DFT results

Calculations on YIrSi3 (I4mm) with PET-MAD-S 1.6 (machine-learned potential) yield a volume per atom of 17.0 Å^3/atom.

Calculations on ZnCd3Hg6S4Te6 (Pm) with SG4 yield a heat of formation of -0.23 eV atom⁻¹.

With MACE-MPA-0 (machine-learned potential), we obtain for Ni3Pd3Co(11-20) (R3m) (3.9 Å slab) a surface energy σ of 1.80 J/m^2.

With r²SCAN, we obtain for Cr substituting for Mn in V3Mn2Fe (P4/mmm) (1 in 8) (remark: doubtful: the average over energy may be far from the value at the Fermi level itself, and can even change the other way) a N(E) within ~0.4 eV of E_F of 0.518 states/eV per atom.

Calculations on Pb substituting for Ge (site 1 of 5) in Sn5Ge5Si2 (P3m1) (1 in 15) with HSE yield a computed energy of the lowest unoccupied state relative to the highest occupied state of 0.152 eV.

With r²SCAN, we obtain for a neutral V_Ni center in NiPt6W (P4/mmm) (32-atom supercell, referenced to the pure elements) (remark: doubtful) a ΔE_f of 0.45 eV.

Calculations on a Ta_Mg center in double perovskite La2MgGeO6 (1 out of 4) with MACE-MPA-0 (machine-learned potential) yield a substitutional energy of 3.20 eV.

Calculations on the (100) surface of NbRuAu (Cmcm) (6.1 Å film) with r²SCAN yield a surface energy σ of 2.11 J/m^2.

Calculations on N substituting for O (next to 2 Ag) in Ba2AgO3 (Immm) (1 in 15) with r2SCAN+D3(BJ) yield a N(E) within ~0.4 eV of E_F of 0.150 states/eV per atom.

Calculations on a (100)-oriented slab of Sc2YSb3 (≈8-Å-thick layer, film plane {110} in the underlying cubic frame, outermost Y exchanged for Lu) with GGA-PBEsol yield an electron work function of 4.15 eV.

With r²SCAN, we obtain for Cu3Ni2Y2 (C2/m) a heat of formation of -0.24 eV atom⁻¹.

With r2SCAN+SOC, we obtain for InAg2(001) (Cmcm) (7.2 Å slab) (remark: doubtful) a N(E) within ~0.2 eV of E_F of 0.470 states/eV per atom.

Calculations on Cu2PtMn (P4/mmm) with GGA-PBEsol yield a N(E) within ~0.4 eV of E_F of 0.408 states/eV per atom, a DOS spin polarization near E_F of -31.81 % and a max. atomic spin moment m_s of 3.761 Bohr magnetons.

Calculations on Au5YLa4 (P4/mmm) with SevenNet-0 (machine-learned potential) yield an elastic tensor component C44 of 10.52 GPa, a VRH Poisson's ratio of 0.424, a polycrystalline longitudinal sound velocity of 2.840 km s⁻¹, a speed of sound (shear waves, polycrystal) of 1.032 km s⁻¹ and a Θ_D (elastic) of 117.4 K.

Calculations on Zn3CuPt(001) (C2/c) (4.3 Å slab) with AM05 (remark: doubtful: it includes the strain energy of another functional's geometry) yield a surface energy σ of 1.55 J/m^2.

Calculations on a neutral V_S center (next to 1 Cr and 2 In) in a sheet of CrInS3 (20 atoms per supercell) with r²SCAN yield a thickness excluding van der Waals radii of 6.571 angstrom, an average nearest-neighbor outward relaxation at the defect site of -0.164 angstrom and a maximum host-atom displacement of 0.408 angstrom.